Calculated properties

With r2SCAN, we obtain for Ca2Ge2Bi [Immm] (non-spin-polarized) a calculated density of 5.53 g cm⁻³, an E_coh of 3.42 eV per atom and a total DOS at the Fermi energy of 0.43 per eV per atom.